{"formula": "KSbS2", "sg": "C2/c, #15", "xc": "r²SCAN + spin-orbit coupling", "valence-band spin-splitting energy [meV]": 0.00, "k-linear spin-splitting coefficient of the valence band [eV Å]": 0.00, "magnitude of the conduction-band spin splitting [meV]": 0.00, "k-linear conduction-band spin-splitting coefficient [eV Å]": 0.00}
{"formula": "Co5Pd", "sg": "Cmmm", "xc": "r²SCAN", "ε2 at 0.5 eV excluding the intraband (Drude) term": 69, "ε2 at 0.75 eV excluding the intraband (Drude) term": 43, "ε2 at 1 eV excluding the intraband (Drude) term": 37, "ε2 at 1.25 eV excluding the intraband (Drude) term": 29, "ε2 at 1.5 eV excluding the intraband (Drude) term": 23, "ε2 at 2 eV excluding the intraband (Drude) term": 22}
{"formula": "CdCuDy", "sg": "P-62m, #189", "xc": "r²SCAN", "absorption cross section per unit volume of a small sphere in water from 400 to 700 nm [μm²/μm³]": 21, "absorption cross section per unit volume of a small sphere in water from 700 to 1350 nm [μm²/μm³]": 7.2}
{"formula": "ScHfAu", "sg": "C2/m", "xc": "r²SCAN", "atomic volume [Å3/atom]": 20.6}
{"formula": "Ag4Mg2Sc3", "sg": "P-3m1, #164", "xc": "r²SCAN", "ε2 at 3 eV excluding the intraband (Drude) term": 8.5, "ε2 at 5 eV excluding the intraband (Drude) term": 7.1}
{"formula": "SnPt5", "sg": "R32, #155", "xc": "r²SCAN", "DOS at the Fermi level (SOC included) [per eV per atom]": 0.68}
{"formula": "HfPu2UN4", "sg": "P2/m, #10", "xc": "r²SCAN", "saturation magnetization [T]": 0.99, "spin polarisation at the Fermi level [%]": 20}
{"formula": "Cu6MgGe2", "sg": "P4/mmm, #123", "xc": "r²SCAN", "width of the photon-energy range with hyperbolic dispersion [eV]": 0.00, "absorptive part ε2 of the interband dielectric function averaged from 800 to 2500 nm": 31}
{"formula": "HfTi2Ta", "sg": "P4/mmm", "xc": "r²SCAN", "ε′(633 nm)": -3.5, "dielectric loss factor ε″ at 633 nm wavelength": 12}
{"formula": "W3Gd2O12", "sg": "C2/c, #15", "xc": "r²SCAN", "elastic stiffness constant C46 [GPa]": -3.2}
{"formula": "CuLu2B4O10", "sg": "P2_1/c, #14", "xc": "r²SCAN+U", "local magnetic moment on Cu [Bohr magnetons]": 0.71}
{"formula": "CoNi2Be3", "sg": "Cmmm", "xc": "r²SCAN", "Co 3d PDOS at EF (states/eV/Co atom)": 0.44, "Ni 3d PDOS at EF (states/eV/Ni atom)": 0.27}